Calculated properties

ωB97M(2) with measured sublimation enthalpies run on the reaction MoOCl4(g) → Mo(s) + 2 Cl2(g) + 1/2 O2(g) (remark: the same calculation in ωB97M-V missed its lab check) finished: reaction enthalpy ΔH at T = 298 K = 6.05 eV
CCSD(T) with measured sublimation enthalpies run on reaction 1/2 [RuCl2(CO)3]2(g) + H2(g) → Ru(s) + 3 CO(g) + 2 HCl(g) finished: reaction enthalpy ΔH at T = 298 K = 2.09 eV
CCSD(T) with measured sublimation enthalpies run on reaction Rh(MeCp)(chd)(g) + 5/4 HCHO(g) → Rh(s) + 2 C6H6(g) + 5/4 CO(g) + 11/4 H2(g), chd: 1,3-cyclohexadiene finished: reaction enthalpy ΔH at T = 298 K = -0.32 eV